Computed values

compound & symmetry & method & static εr \\
\hline
Y3CuO6 & P-1 & DFT-r2SCAN & 16 \\
EuCrTeO6 & P-31c & PBEsol+U & 14 \\